Within GGA-PBE, LaYSc2O6 [Pmn2_1, #31] is found to have a net magnetic moment μ of 0.00 μ_B/atom.
Within r2SCAN+U, Sr4V3TcO12 [Im-3m, #229] is found to have a net magnetic moment μ of 0.00 μ_B/atom.
Within r2SCAN+rVV10, KAu2AsP2 [C2/c, #15] is found to have a net magnetic moment μ of 0.00 μ_B/atom.
CsFeO2 [Ima2] was studied in r2SCAN+U, where its net magnetic moment μ equals 0.00 μ_B/atom.
Within r²SCAN, Rb2PaF6 [P-31m, #162] (remark: the magnetic order is undecided) is found to have a net magnetic moment μ of 0.11 μ_B/atom.
RaNiMn2O6 [C2/m, #12] was studied in r²SCAN (remark: the magnetic order is undecided), where its net magnetic moment μ equals 0.40 μ_B/atom.
Within r²SCAN, Ti2FeCoAs2 [Immm, #71] is found to have a net magnetic moment μ of 0.62 μ_B/atom.
Within r²SCAN, LiTiReAs [F-43m, #216] is found to have a net magnetic moment μ of 0.15 μ_B/atom.
Within r2SCAN+D4, Ge3HS5Cl [P1, #1] is found to have a net magnetic moment μ of 0.00 μ_B/atom.
Within r²SCAN, Fe3CoAs2 [P-4m2, #115] is found to have a net magnetic moment μ of 0.00 μ_B/atom.
Within r2SCAN+rVV10, CdSe [P6_3/mmc, #194] is found to have a net magnetic moment μ of 0.00 μ_B/atom.
AgCrO3 [C2/c, #15] was studied in r2SCAN+U, where its net magnetic moment μ equals 0.20 μ_B/atom.
Within r2SCAN0, Y5O4F7 [Aem2, #39] is found to have a net magnetic moment μ of 0.00 μ_B/atom.
Within r2SCAN+rVV10, Nb2CCl2 [P-3m1, #164] is found to have a net magnetic moment μ of 0.00 μ_B/atom.
Rb2NaAu3Bi2 [C2/m] was studied in r2SCAN+rVV10, where its net magnetic moment μ equals 0.00 μ_B/atom.
Within r²SCAN, MnRhP [P-62m, #189] is found to have a net magnetic moment μ of 0.00 μ_B/atom. When it is measured, the saturation moment per atom is 1 μB (Fe2P type).
LiNi2RhO4 [Cmmm, #65] was studied in r2SCAN+U, where its net magnetic moment μ equals 0.00 μ_B/atom.
TlMnSe2 [P-3m1, #164] was studied in r²SCAN, where its net magnetic moment μ equals 1.00 μ_B/atom.
MnMo2O7 [Pnnm, #58] was studied in r2SCAN+U, where its net magnetic moment μ equals 0.00 μ_B/atom.
Within r²SCAN, CrB2 [P63/mmc] is found to have a net magnetic moment μ of 0.00 μ_B/atom.
Within r2SCAN+U, ZnFe2CrO6 [R3] is found to have a net magnetic moment μ of 0.20 μ_B/atom.
Within r2SCAN+rVV10, CsK2Sb [Fm-3m, #225] is found to have a net magnetic moment μ of 0.00 μ_B/atom.
cubic perovskite KCaH3 was studied in r²SCAN, where its net magnetic moment μ equals 0.00 μ_B/atom.
Within r²SCAN, CaY2S4 [I-42d] is found to have a net magnetic moment μ of 0.00 μ_B/atom.